First-principles data

Formula; Space group; System; Functional; Remark; DOS within ~0.4 eV of E_F [states/eV per atom]
PtPd2Ni3Si3; Amm2; -; GGA-PBEsol; -; 0.245
SnSi3CGe3; R3m; neutral Ge vacancy (site 1 of 3), 32-atom cell; GGA-PBE; -; 0.188
MoSi; P213; silicon-site gallium, 25% Ga doping; GGA-PBEsol; doubtful: the average over energy may be far from the value at the Fermi level itself, and can even change the other way; 0.584
Ca3Hf3Al2C2; P-4m2; W substituting for Hf (12-fold site), 16.7% W; r²SCAN; -; 0.396
ordered Mg0.5Zn0.5; Amm2; -; revPBE+D3(BJ); -; 0.292
fluorite-type CoSi2; Fm-3m; neutral Si vacancy, 24-atom cell; GGA-PBE; -; 0.457
B3Ru7; P63mc; boron-site carbon, 16.7% C doping; r²SCAN; -; 0.817
cubic Laves phase Ir2Sr; -; neutral vacancy on the iridium sublattice, supercell of 24 atoms; r²SCAN; -; 0.842
ReS4Sn; P-6m2; sulfur-site selenium (next to 3 Re), sublattice concentration 1/16; r2SCAN+rVV10; -; 0.315
Ag4In6Rb; P-6m2; -; WC; -; 0.332
Pt3S2Se6Sn; P3m1; -; r2SCAN+D3(BJ); -; 0.116
Sn3Si; P-4m2; -; r²SCAN; -; 0.042
Ge2Pt3Zn3; Pm; zinc-site magnesium (next to 5 Pt and 1 Zn), 16.7% Mg doping; LDA; -; 0.319
hexagonal Ta5Si3; P63/mcm; neutral Ta vacancy (8-fold site), 32-atom cell; GGA-PBEsol; -; 0.665
CsTlIBr2; P4/mmm; -; GGA-PBE; -; 0.217
Ta3Al5; P4/mmm; -; r²SCAN; -; 0.390